Computed values

ordered W0.5Mo0.5S2 (Pmmn) | BEEF-vdW (remark: doubtful: it includes the strain energy of another functional's geometry) | ΔE relative to the P-6m2 ordered structure (0% unlike pairs): -2.249 meV atom⁻¹
ordered Hf2Te0.5S0.5 (Amm2) | HSE (remark: doubtful: it includes the strain energy of another functional's geometry) | ΔE relative to the P-6m2 ordered structure (0% unlike pairs): 40.49 meV atom⁻¹
ordered W0.5Mo0.5Se2 (P-6m2), 50% unlike-species pairs, P-6m2 ordering | Hartree-Fock (remark: doubtful: it includes the strain energy of another functional's geometry) | ΔE relative to the P-6m2 ordered structure (0% unlike pairs): -3.512 meV atom⁻¹
K2AgAuS2 (Ama2) | HSEsol+SOC (remark: doubtful: it includes the strain energy of another functional's geometry) | ΔE relative to the P-6m2 ordered structure (0% unlike pairs): 1.180 meV atom⁻¹
Cs2AgAuS2 (Pmma) | HSE (remark: doubtful: it includes the strain energy of another functional's geometry) | ΔE relative to the P-6m2 ordered structure (0% unlike pairs): -0.544 meV atom⁻¹
Ba2Cu2BiAs (Pmmn) | SOGGA (remark: doubtful: it includes the strain energy of another functional's geometry) | ΔE relative to the P-6m2 ordered structure (0% unlike pairs): -19.64 meV atom⁻¹